Simulation summary

rev-vdW-DF2 gives Si3H8* → SiH3SiHSiH3* + H* on Si-terminated IrSi(011) (b < a < c) with 7.6 Si nm⁻² preadsorbed (1.57 nm² cell) (remark: this method missed its lab check on clean surfaces' barriers) a barrier height from the adsorbed reactant to the transition state of 0.11 eV, a reverse activation barrier from the separately adsorbed products of 1.23 eV and a transition-state energy relative to the gas-phase reactant of -0.49 eV.
r2SCAN+rVV10//rev-vdW-DF2 gives dissociation of adsorbed Si3H8 into adsorbed SiH3SiH2 and SiH3 on Co/Si-terminated CoSi(100) with 0.6 1,4-diisopropyl-1,4-diazabutadiene (iPr-dad) per nm² already adsorbed (1.56 nm² cell, iPr-dad: 1,4-diisopropyl-1,4-diazabutadiene) (remark: the same calculation in rev-vdW-DF2 missed its lab check on clean surfaces' barriers; an adsorbate has partly split; an adsorbed state may be short-lived; it may split as it lands; the slab's lower magnetic state isn't used) a barrier height from the adsorbed reactant to the transition state of 0.46 eV.
optB88-vdW//rev-vdW-DF2 gives the reaction Cu(cod)* → Cu(cyclo[CH2CH2CHCHCH2CHCHCH])* + H* on Al/Cu-terminated θ-CuAl2(101) (cod: 1,5-cyclooctadiene) (remark: the same calculation in rev-vdW-DF2 missed its lab check) a barrier height from the adsorbed reactant to the transition state of 0.98 eV.
rev-vdW-DF2 predicts that the surface reaction Si2H6(a) → 2 SiH3(a) on Si-terminated TaSi2 (10-12) precovered with 9.2 Cl per square nanometre (1.53 nm² cell) (remark: this method missed its lab check on clean surfaces' barriers; the surface itself rearranges; the layer rearranges into a lower form than its reference; it may split as it lands; the layer has a lower arrangement that the search missed; counts from the reactant's rearranged layer; the top may be too high, as its layer is in a higher form than the reactant's; may include a further rebuilding of the surface; the layer is metastable; only an estimate, as no saddle converged) has a barrier height from the adsorbed reactant to the transition state of 2.73 eV.
RPBE//rev-vdW-DF2 gives the dissociation of PH3* into PH2* and H* on Si-terminated hexagonal MoSi2(10-11) a barrier height from the adsorbed reactant to the transition state of 0.52 eV and a transition-state energy relative to the gas-phase reactant of 0.08 eV.
r2SCAN+rVV10//rev-vdW-DF2 gives the reaction hfac* → CHC(CF3)O* + CF3CO* on Rh(100) (hfac: hexafluoroacetylacetonate) (remark: the same calculation in rev-vdW-DF2 missed its lab check) a barrier height from the adsorbed reactant to the transition state of 0.58 eV.
rev-vdW-DF2 gives the reaction SiHCl3* → SiCl3* + H* on Si-terminated MnP-type RhSi(011) (axes b < a < c) precovered with 3.8 PF3 per nm² (1.58 nm² cell) (remark: this method missed its lab check on clean surfaces' barriers) a barrier height from the adsorbed reactant to the transition state of 0.33 eV and a transition-state energy relative to the gas-phase reactant of -0.06 eV.
optB88-vdW//rev-vdW-DF2 gives the reaction Si(CH3)(N(C(CH3)(NCH3))(CH3))* → Me-amd* + SiCH3* on Co(0001) (Me-amd: N,N'-dimethylacetamidinate) (remark: the same calculation in rev-vdW-DF2 missed its lab check) a barrier height from the adsorbed reactant to the transition state of 0.20 eV.